When tetragonal CaGeTe<sub>2</sub> (P4/mmm, tetragonal) is calculated with PET-MAD-S 1.6 (machine-learned potential), the K<sub>0</sub> is 45 GPa.